DFT results

DFT (r2SCAN) gives Zn2ZrTiSn2O10 in Cm a formation energy referenced to the Cm phases of Zn2ZrTi3O10 and Zn2ZrSn3O10 of 17.31 meV/atom.